## Heusler MnRu2Sb, Cr atom occupying a Mn lattice site, on 1 of 8 sublattice sites
PBEsol results
mean density of states in a window of roughly ±0.4 eV centred on E_F: 0.545 states/eV per atom
spin polarization near E_F: 89.53 %
total spin magnetic moment of the cell: 31.09 μ_B
largest on-site spin moment: 3.544 μ_B

## CoHfF6 (space group Fm-3m, cubic), neutral Co self-interstitial, supercell of 32 atoms
OFR2 results
mean density of states in a window of roughly ±0.4 eV centred on E_F: 0.509 states/eV per atom
spin polarization near E_F: -99.91 %
total spin magnetic moment of the cell: 13 μ_B
largest on-site spin moment: 2.470 μ_B

## La2BiO2 (space group I4/mmm, tetragonal), Ti atom occupying a La lattice site, on 1 of 10 sublattice sites
r2SCAN results
mean density of states in a window of roughly ±0.4 eV centred on E_F: 0.242 states/eV per atom

## Sc3SnO (space group Pm-3m, cubic)
PBEsol results
mean density of states in a window of roughly ±0.4 eV centred on E_F: 0.939 states/eV per atom